Calculated properties

* SiC (No. 186), C primary knock-on atom (PKA), single 29.7 eV recoil event, 4H structure, one of the nonequivalent lattice sites, 4-fold coordinated by Si, 192-atom simulation cell, T = 0 K, initial velocity along [0.59 -1 0.41 -0.04] at 34° to a nearest-neighbor direction, aimed 0.4 Å wide of the C atom 3.0 Å ahead: HSE06 on r2SCAN geometries (remark: not checked against measurements) highest potential energy of any trajectory frame, referenced to the ideal crystal 26.02 eV
* amorphous multicomponent oxide with In, Ga and Zn cations in a mole ratio of 2:1:2, mean spectrum of 32 random O atoms, no defects, spectrum broadened by 1 eV and calibrated in energy to the experimental ZnO peak: r2SCAN with a full core hole (remark: not checked against measurements; a learned potential made the glass) σ_peak of the O K-edge absorption (single peak) 0.94 Mb
* gas-phase reaction SeH(iPr) → SeH2 + propene: PBE0-D3(BJ) (remark: not checked against measurements) reaction enthalpy change, ΔH_rxn (298 K) 92.6 kJ/mol, reaction entropy at 298 K and 1 bar 151 J/(mol K)
* reaction chain-C6* → 2 CCC* on Si-terminated C54-TiSi2(111), chain-C6: a chain of bare carbon atoms: harmonic transition-state theory on RPBE//rev-vdW-DF2 (remark: the surface itself rearranges; a much lower path may exist) log10 of the forward rate constant in s⁻¹ at 200 °C -4.8, log10 of the forward rate constant in s⁻¹ at 300 °C -1.5, log10 of the forward rate constant in s⁻¹ at 400 °C 0.8, log10 of the reverse reaction rate per site in s⁻¹ at unit coverages and 300 °C 0.6
* ZnInGaO4 (R3m), Sn on Ga's site, with the pure elements as reservoirs: r2SCAN with HSE06 band edges (remark: not checked against measurements) formation energy (EF = Eg/2) 0.50 eV, most stable charge state with the Fermi level at midgap 1 e
* Na + Y system (two neutral atoms in free space), lowest electronic state located, positive if the negative end points away from Y: scalar-relativistic r2SCAN electric dipole moment at an internuclear distance of 1.1 Å 1.34 D, electric dipole moment at an internuclear distance of 1.2 Å 1.12 D, electric dipole moment at an internuclear distance of 1.3 Å 0.94 D, electric dipole moment at an internuclear distance of 1.4 Å 0.84 D, electric dipole moment at an internuclear distance of 1.5 Å 0.69 D, electric dipole moment at an internuclear distance of 1.6 Å 0.16 D
* gas-phase dissociative electron attachment e⁻ + MoEtCl → MoCl⁻ + C2H5: B2GP-PLYP-D3(BJ)//ωB97X-D3(BJ) (remark: not checked against measurements; a ground state's spin is unsure) thermochemical onset at 0 K 1.45 eV
* clean Mo(110), reaction nPrCOOH → C4H7O* + O* + H* (in which further bonds part too; nPrCOOH = butanoic acid), in-plane cell area 1.12 nm²: rev-vdW-DF2//r2SCAN+rVV10 (remark: r2SCAN+rVV10 missed its lab check on barriers) ΔE‡ (from the adsorbed state) 0.46 eV, ΔE‡ relative to the separated reactants -1.33 eV
* Ca-doped polar orthorhombic ZrO₂ (Pca2₁) with Ca on 3.12% of cation sites and charge-compensating vacancies on 1.56% of O sites, (001) film, -3% biaxial strain, Zr₃₁CaO₆₃ SQS cell, single domain, axis 1 = long axis, axis 3 ∥ P (fluorite reference): GGA-PBEsol (remark: not checked against measurements) e31 -0.13 C/m2, e32 -2.12 C/m2, e15 0.07 C/m2, e24 0.91 C/m2
* CuCl + CH₄ → CuH(CH₃)Cl (gas phase, oxidative addition): transition-state theory with Eckart tunneling on r2SCAN-D4//ωB97X-D3(BJ) (remark: the same calculation in ωB97M-V missed its lab check on rates; needs a change of spin, so may be far slower; may be far slower at low pressure; a path in another spin may be far faster) triplet-channel log₁₀[k∞(100 °C)/(cm³ molecule⁻¹ s⁻¹)] -48.1, triplet-channel log₁₀[k∞(200 °C)/(cm³ molecule⁻¹ s⁻¹)] -40.1, triplet-channel log₁₀[k∞(300 °C)/(cm³ molecule⁻¹ s⁻¹)] -34.9, triplet-channel log₁₀[k∞(400 °C)/(cm³ molecule⁻¹ s⁻¹)] -31.1
* SiH(ads) on δ-Ni₂Si(100), Ni termination, axes chosen so that b < a < c, slab cell with a surface area of 1.05 nm²: RPBE//rev-vdW-DF2 (remark: not checked against measurements; the surface itself rearranges) integral formation energy per adsorbate at 13.4 nm⁻², SiH₄(g)/H₂(g) references -0.22 eV, integral formation energy per adsorbate at 15.3 nm⁻², SiH₄(g)/H₂(g) references 0.01 eV
* gas-phase reaction Ru(cymene) + Si(NH2)4 → RuH(NHSi(NH2)3)(cymene), second reactant: a molecular model of an amino group; surface modeled: silicon nitride; cymene: p-cymene: transition-state theory with Eckart tunneling on r2SCAN-D4//ωB97X-D3(BJ) (ωB97X-V for some structures) (remark: not checked against measurements; another of the model's groups binds in the highest saddle, which may lie too low; needs a change of spin, so may be far slower; overstated, as the saddle lies below the reactants) log10 of the high-pressure rate constant k∞ (cm³ molecule⁻¹ s⁻¹) on the singlet potential energy surface at T = 100 °C -9.6, log10 of the high-pressure rate constant k∞ (cm³ molecule⁻¹ s⁻¹) on the singlet potential energy surface at T = 200 °C -9.5, log10 of the high-pressure rate constant k∞ (cm³ molecule⁻¹ s⁻¹) on the singlet potential energy surface at T = 300 °C -9.5, log10 of the high-pressure rate constant k∞ (cm³ molecule⁻¹ s⁻¹) on the singlet potential energy surface at T = 400 °C -9.5
* interstitial-type O defect near the boundary of non-crystalline Al₂O₃ on non-crystalline InGa₃Zn₂O₈, 0.9 Å into the amorphous InGa3Zn2O8 from interface 2, bonded to 1 Al + 1 In + 1 O at charge +2, bonded to 1 Ga + 1 In + 1 Zn at charge -2: HSE (remark: one site in one model; includes a wider rearrangement of the stack; the defect moves or rebonds away from this site; not converged with the cell's size; its depth differs with its charge; this method missed its lab check; includes rebonding) configuration coordinate displacement ΔQ for the 0/-2 transition 27.2 amu^½ Å
* clean Ru(0001), dicarbonyl(cyclopentadienyl)(ethyl)ruthenium adsorbed on a full inhibitor layer of acetylacetone (enol) (bound by Hacac → C5H7O2* + ½ H2; 2.5 per nm²), less one molecule per cell,, in-plane cell area 1.57 nm²: rev-vdW-DF2//r2SCAN+rVV10 (remark: not checked against measurements; it binds more strongly between the inhibitors) molecular adsorption energy, E(surface + molecule) − E(surface) − E(molecule) -0.75 eV
* TaF₅ (No. 12): optB88-vdW//rev-vdW-DF2 (remark: not checked against measurements; has imaginary modes) free energy of formation at 200 °C from solid tantalum and F₂ gas at 1 bar, with harmonic phonons -3.052 eV atom⁻¹, free energy of formation at 300 °C from solid tantalum and F₂ gas at 1 bar, with harmonic phonons -2.989 eV atom⁻¹, free energy of formation at 400 °C from solid tantalum and F₂ gas at 1 bar, with harmonic phonons -2.927 eV atom⁻¹
* amorphous indium gallium oxide with an atomic In:Ga ratio of 1:5, In atom (bonded to 5 O; to 6 O without the defect; 3.24 Å from the defect) at interstitial H (charge +1; as a hydroxyl; nearest metals Ga at 2.3 Å, Ga at 2.4 Å, Ga at 2.5 Å, In at 3.1 Å and In at 3.2 Å): LAK on r2SCAN geometries (remark: such values missed their lab check, which had only other elements; a learned potential made the glass) C_Q(¹¹⁵In) 324 MHz
* CH₃CH(CH₂)CH₃* → CH₃CH(CH₂)CH₂* + H* on Al/Ir-terminated IrAl(110): rev-vdW-DF2 (remark: this method missed its lab check) activation energy from the adsorbed reactant 0.47 eV
* Ir (No. 225), free-standing (111) slab, 0.67 nm thick,, 3 atomic planes, ordered array of 7.8 H adatoms per nm² on the upper surface: r²SCAN (remark: not checked against measurements) hydrogen adsorption energy ΔE_ads per adatom (referenced to ½ H₂, negative if favorable, without zero-point correction) -0.55 eV
* GaN (No. 186), O solute atom at an N lattice site near the I1 SF on (0001), in the q = +1 charge state: HSE06 on r2SCAN geometries (remark: not checked against measurements) dopant segregation energy at the site closest to the fault plane, taken from the side of the polar fault with the lower dopant energy, negative values meaning segregation is favored 0.078 eV, dopant segregation energy at the most favorable site near the fault, taken from the side of the polar fault with the lower dopant energy, negative values meaning segregation is favored -0.004 eV
* gas-phase negative ion formation via e⁻ + HfCl(NH₂)₂ → Hf(NH₂)₂⁻ + Cl: B2GP-PLYP-D3(BJ)//ωB97X-D3(BJ) (remark: not checked against measurements) thermochemical onset at 0 K 5.13 eV
* Li2PdH2 (I4/mmm), r2SCAN structure: LAK + Boltzmann transport with a constant mean free path (remark: the same calculation in r2SCAN missed its lab check; so anisotropic that a polycrystal's value can lie far from the mean) normal Hall coefficient at 295 K (low field along a, negative for n-type conduction) -6.74 ×10⁻¹⁰ m³/C, ordinary Hall coefficient R0 in the low-field limit (T = 295 K, H ∥ c, negative for electrons) -8.68 ×10⁻¹⁰ m³/C, direction-averaged ordinary low-field Hall coefficient RH at 295 K (negative for electrons) -7.38 ×10⁻¹⁰ m³/C
* α-cristobalite SiO2(101) with 4.9 single silanols per nm², band of the bend of CH bonded to two C and Ru (mixed with the C-C stretch of CH bonded to two C and Ru; wag of CH2 bonded to two C; the 2nd highest in wavenumber of 5 such; one mode per cell) at the reacting site after the step O-H* + Ru(EtCp)(dmpd) → O-Ru(EtCp)* + Hdmpd (dmpd = 2,4-dimethylpentadienyl), 1.6 nm² cell: rev-vdW-DF2 (remark: such values missed their lab check in r2SCAN+rVV10; the product may have lower forms) harmonic vibrational wavenumber ν̃ 1296 cm⁻¹
* amorphous multicomponent oxide with In, Ga and Zn cations in a mole ratio of 4:2:3, O atom (bonded to 2 In and 2 Zn; 2.40 Å from the defect) at an O vacancy (charge +2; the missing O was bonded to 2 In, 1 Ga and 1 Zn; nearest metals Ga at 2.1 Å, In at 2.4 Å, In at 2.5 Å, Zn at 2.7 Å and In at 3.0 Å): HSE06 on r2SCAN geometries (remark: such values missed their lab check; a learned potential made the glass) ¹⁷O quadrupole coupling C_Q (eQV_zz/h) -2.00 MHz
* amorphous HfO₂ with 6.7×10¹⁴ OH/cm², MoO2Cl2 adsorbed on a full inhibitor layer of acetic acid (bound by AcOH + OH* → C2H3O2* + H2O; 6.7 per nm²), in-plane cell area 1.19 nm²: HSE06-D3(BJ)//r2SCAN+rVV10 (remark: not checked against measurements; one patch of a glass that a learned potential made) molecular adsorption energy, E(surface + molecule) − E(surface) − E(molecule) -1.15 eV